Computed values

We ran r2SCAN on cubic ordered Sr₃Ge₀.₇₅Si₀.₂₅O₂ (I23, No. 197) and found that its volume is 22.2 Å³ per atom. We ran RPBE on triclinic Ba5 Be1 O66 Ta24 (P1, No. 1) (compare: mixture) and found that its volume in RPBE is 13.98 Å³ per atom and its formation energy in RPBE is -2.721 eV per atom.